Calculations on Ba3ZrHf2O9 (P4/mmm) (+0.5% biaxial strain in the (001) plane) with PBEsol yield a lowest Γ-point phonon frequency excluding acoustic modes (imaginary reported as negative) of 64.74 cm-1, a ⟨ε_∞⟩ of 4.793, a polarization-averaged long-wavelength refractive index of 2.189 and an optical anisotropy Δn (n_e − n_o) of 0.001.